DFT results

At the HSE06 level, an O atom in an interstitial position near the boundary between orthorhombic Hf<sub>0.5</sub>Zr<sub>0.5</sub>O<sub>2</sub>(100) and amorphous SiO<sub>2</sub> (1.3 Å from interface 1 on the a-SiO<sub>2</sub> side, q = 0: 1 O + 1 Si neighbours, q = -2: 1 Hf + 1 Si neighbours) (remark: one site in one model; shallow levels aren't counted) shows a stable charge with the Fermi level at the VBM of orthorhombic Hf0.5Zr0.5O2 of 0.00 e and a stable charge with the Fermi level at the CBM of orthorhombic Hf0.5Zr0.5O2 of -2 e. According to HSE06, the complex formed by a nitrogen substitutional on oxygen and a lithium interstitial in alpha-quartz SiO<sub>2</sub> (total spin moment of 1 μB in the +1 charge state and 0 μB in the 0 charge state) has a mass-weighted displacement ΔQ between the charge states (+1/0) of 1.87 amu^½ Å and a largest displacement of an atom between the charge states (+1/0) of 0.21 Å.